optB88-vdW//r²SCAN+rVV10 gives the reaction HfCp(NMe2)3 → Hf(C5H5)(NMe2)2* + NMe2* (HfCp(NMe2)3 = (cyclopentadienyl)tris(dimethylamido)hafnium) at a full inhibitor layer of butyltrihydroxysilane (bound by Si(nBu)(OH)3 → SiC4H11O3* + ½ H2; 5.4 per nm²) on pristine W(110) (A = 1.48 nm² per cell) (remark: not checked against measurements; a surface atom is drawn up, over an unknown barrier; from a constrained structure, not a true saddle) a TS energy relative to separated reactants of 9.70 eV, a ΔE‡ (from the adsorbed state) of 10.47 eV and a transition-state destabilization by the inhibitor (positive if raised), inhibited minus uninhibited surface at their respective best sites of 11.94 eV.
transition-state theory on rev-vdW-DF2//r²SCAN+rVV10 gives the reaction Si2Cl6 → Si(SiCl3)Cl2* + Cl* at a full inhibitor layer of aniline (bound by aniline → C6H6N* + ½ H2; 4.5 per nm²) on bare (100) face of TiN (in-plane cell area 1.78 nm², pressure of the gas 10 Pa) (remark: not checked against measurements; from a constrained structure, not a true saddle; its electronic state is in doubt; the top may be a constrained point on the way into the layer; with estimated vibrations) a log10 of the surface reaction rate constant relative to the adsorbed state, k in s⁻¹, T = 400 °C of -3.7.
transition-state theory on ωB97M-V//r²SCAN+rVV10 predicts that the reaction [C3H3N2]H* + Hf(NMe2)4 → [C3H3N2]Hf(NMe2)3* + HNMe2 (Hf(NMe2)4 = tetrakis(dimethylamido)hafnium) at a full inhibitor layer of imidazole (bound by imidazole + OH* → C3H3N2* + H2O; 3.3 per nm²) on amorphous HfO2 with 6.7×10¹⁴ OH/cm² (in-plane cell area 1.19 nm², pressure of the gas 10 Pa) (remark: not checked against measurements; one patch of a glass that a learned potential made; with estimated vibrations) has a log₁₀ of the net reaction rate per surface site (s⁻¹) at 150 °C, side reactions ignored of 4.1, a log₁₀ of the net reaction rate per surface site (s⁻¹) at 250 °C, side reactions ignored of 4.0 and a log₁₀ of the net reaction rate per surface site (s⁻¹) at 350 °C, side reactions ignored of 3.4.
r²SCAN+rVV10 gives the reaction O-H* + RuCp2 → O-Ru(C5H5)* + CpH (RuCp2 = bis(cyclopentadienyl)ruthenium) on alpha-cristobalite SiO2(101) with 4.9 surface hydroxyls per nm² present as single silanols (A = 1.63 nm² per cell) a Bader atomic charge of the O atom taking part in the reaction, at the transition state of -1.57 e, a Bader atomic charge of the H atom taking part in the reaction, at the transition state of 0.17 e and a Bader atomic charge of the Ru atom taking part in the reaction, at the transition state of 0.79 e.
transition-state theory on rev-vdW-DF2//r²SCAN+rVV10 predicts that the reaction AlMe3 → AlMe2* + Me* (AlMe3 = trimethylaluminium) on disordered RuO2 layer on Ru(0001), with 3.8 OH per nm² (a model of ruthenium's native oxide) (in-plane cell area 1.57 nm², pressure of the gas 10 Pa) (remark: this method missed its lab check on sticking probabilities; a lower, reacted state exists; includes a change of the surface's moments; includes a rearrangement of the surface; its electronic state is in doubt; no saddle was found; one patch of a glass that a learned potential made) has a log10 of the forward turnover frequency in s⁻¹ at 250 °C, neglecting the reverse reaction of 4.4.
rev-vdW-DF2//r²SCAN+rVV10 predicts that the reaction C11H19O2* + H2O → Hthd + OH* at a full inhibitor layer of 2,2,6,6-tetramethyl-3,5-heptanedione (enol) (bound by Hthd → C11H19O2* + ½ H2; 1.9 per nm²) on bare Ru(0001) (1.57 nm² cell) (remark: r2SCAN+rVV10 missed its lab check on layers' densities and losses; the reference surface relaxed to a lower form) has a ΔE‡ (from the adsorbed state) of 0.53 eV, a TS energy relative to separated reactants of -0.66 eV, a ΔE, separated reactants → adsorbed products of -0.72 eV, an energy of the separated products relative to the separated reactants of 0.34 eV and an E_des of the gaseous product of 1.05 eV.
ωB97M-V//r²SCAN+rVV10 predicts that H2 adsorbed on amorphous Si3N4 with 4.3 NH2 and 4.3 NH per nm², carrying the product of N-H* + Ru(cymene)(chd) → N-Ru(cymene)(chd·H)* (A = 1.16 nm² per cell) (remark: not checked against measurements; one patch of a glass that a learned potential made; the reference surface relaxed to a lower form; the slab has a lower form) has an E_ads of the molecule (negative = bound) of -0.14 eV.
transition-state theory on r²SCAN+rVV10 predicts that the reaction [C6H6N]* + AlHMe2 → Me* + [C6H6N]AlHMe (AlHMe2 = hydridodimethylaluminium) at a full inhibitor layer of aniline (bound by aniline → C6H6N* + ½ H2; 5.4 per nm²) on bare Cu(111) (1.48 nm² cell, gas at 10 Pa) (remark: not checked against measurements; a lower path may exist; an inhibitor lifts off the surface, over an unknown barrier; from a constrained structure, not a true saddle; includes a rearrangement of the surface; its electronic state is in doubt; the final products' energy is unknown; the top may be a constrained point on the way into the layer; with estimated vibrations) has a log₁₀ of the net reaction rate per surface site (s⁻¹) at 150 °C, side reactions ignored of -35.5, a log₁₀ of the net reaction rate per surface site (s⁻¹) at 250 °C, side reactions ignored of -28.5 and a log₁₀ of the net reaction rate per surface site (s⁻¹) at 350 °C, side reactions ignored of -23.7.
transition-state theory on HSE06-D3(BJ)//r²SCAN+rVV10 predicts that MoOCl4 adsorbed on hydroxylated rutile SnO2(110), with 4.7 terminal OH and 4.7 bridging OH per nm² (1.29 nm² cell) (remark: not checked against measurements; a lower, reacted state exists; includes a surface proton's move; sensitive to the slab's thickness) has an Arrhenius activation energy of molecular desorption at 250 °C of 1.42 eV, a base-10 logarithm of the rate constant for desorption of the intact molecule in s⁻¹ at 150 °C of 0.4, a base-10 logarithm of the rate constant for desorption of the intact molecule in s⁻¹ at 250 °C of 3.6, a base-10 logarithm of the rate constant for desorption of the intact molecule in s⁻¹ at 350 °C of 5.8 and a base-10 logarithm of the rate constant for desorption of the intact molecule in s⁻¹ at 450 °C of 7.4.
HSE06-D3(BJ)//r²SCAN+rVV10 gives the reaction O-[C5H13O2Si]* + HfCl4 → O-HfCl3* + [C5H13O2Si]Cl at a full inhibitor layer of trimethoxy(propyl)silane (bound by Si(nPr)(OMe)3 + H* → SiC5H13O2* + CH4O; 2.0 per nm²), less one molecule per cell, on amorphous WO3 slab with a surface OH density of 4.1 per nm², modeling the native oxide on tungsten (A = 1.46 nm² per cell) (remark: not checked against measurements; one patch of a glass that a learned potential made; the by-product is still bonded) a reaction energy from separated reactants to an intermediate with the byproduct still bound of 0.57 eV.
transition-state theory on optB88-vdW//r²SCAN+rVV10 predicts that the reaction Mo(CO)6 → Mo(CO)5* + CO* at a full inhibitor layer of (dimethylamino)trimethylsilane (bound by SiMe3(NMe2) → SiC5H14N* + ½ H2; 2.0 per nm²) on pristine Mo(110) (in-plane cell area 1.54 nm², pressure of the gas 10 Pa) (remark: not checked against measurements; from a constrained structure, not a true saddle; its electronic state is in doubt; the inhibitors move aside, over an unknown barrier; the rate leaves out the wait in a deeper state, so may be far too fast; the top may be a constrained point on the way into the layer; with estimated vibrations) has a log₁₀ of the net reaction rate per surface site (s⁻¹) at 150 °C, side reactions ignored of -7.0, a log₁₀ of the net reaction rate per surface site (s⁻¹) at 250 °C, side reactions ignored of -6.3 and a log₁₀ of the net reaction rate per surface site (s⁻¹) at 350 °C, side reactions ignored of -5.8.